| Compound | System | Theory | Remark | Product-state bond length of the newly formed H–Ge bond [Å] |
|---|---|---|---|---|
| otherwise adsorbate-free Si(001)-(2×1) capped by one monolayer of Ge | reaction SiH2* → SiH* + H* (decomposition of an adsorbed fragment; the group's H moves to a surface Ge atom that is two bonds from its site) bridging the two atoms of one dimer (Ge and Ge), cell cross-section 2.36 nm² parallel to the surface | r2SCAN+rVV10 | the path was followed in a higher electronic state | 1.53 |